{"compound": "cubic La₃Tl", "space_group": "Pm3̄m, no. 221", "method": "r2SCAN meta-GGA", "shear elastic modulus [GPa]": 21, "modulus of elasticity [GPa]": 53}
{"compound": "hexagonal CaPt₃Ga₂", "space_group": "P6/mmm, no. 191", "method": "r2SCAN meta-GGA", "density [g/cc]": 11.89, "energy above the convex hull of competing phases [meV per atom]": -30, "E_coh [eV per atom]": 5.07, "DOS(EF) [per eV per atom]": 0.20}
{"compound": "Ag2ZnGeTe4", "space_group": "I-4", "system": "Cr on Ge's site", "method": "the study of a defect (r2SCAN+rVV10, along one configuration coordinate)", "defect emission linewidth (FWHM) at room temperature [eV]": 0.18, "HR factor of the defect": 8.7}
{"compound": "β-Ca₃Al₂N₄", "method": "HSE06 hybrid DFT", "calculated minimum direct band gap [eV]": 3.75}
{"compound": "orthorhombic DyNiSi₂", "space_group": "Cmcm, no. 63", "method": "r2SCAN meta-GGA", "formation energy [eV per atom]": -0.89}
{"compound": "Zr4TaN4", "space_group": "I4/m", "method": "r2SCAN+rVV10", "K0 [GPa]": 249}
{"compound": "SrAu4Cd2", "space_group": "I4/mmm", "system": "(312) surface", "method": "r2SCAN meta-GGA", "workfunction [eV]": 4.04}
{"compound": "cubic Co₂CrAl(331) surface", "space_group": "Fm3̄m, no. 225", "method": "r2SCAN meta-GGA", "workfunction [eV]": 4.29}
{"compound": "triclinic Sr₂₃NiNb₄O₃₂", "space_group": "P1, no. 1", "method": "r2SCAN meta-GGA", "density [g/cc]": 4.76, "energy above the convex hull of competing phases [meV per atom]": 101, "E_coh [eV per atom]": 5.62}
{"compound": "Zn2InSbO6", "space_group": "R3", "method": "an optimally tuned hybrid (PBE-based, with a spin-orbit correction)", "calculated Eg^dir − Eg (optimally tuned hybrid) [eV]": 0.00}
{"compound": "orthorhombic La₂NbO₅", "space_group": "Pnma, no. 62", "method": "HSE06 hybrid DFT", "calculated minimum direct band gap [eV]": 1.76, "calculated band gap with SOC [eV]": 1.47, "density [g/cc]": 5.79, "energy above the convex hull of competing phases [meV per atom]": 74}
{"compound": "orthorhombic CuIrO₄", "space_group": "Cmmm, no. 65", "method": "r2SCAN meta-GGA", "largest atom-resolved magnetic moment [μ_B]": 0.67, "magnetisation μ0M [T]": 0.00, "spin polarization ratio at the Fermi energy (absolute value) [%]": 0.00, "energy change from FM to the most stable non-FM ordering [meV per magnetic atom]": -33}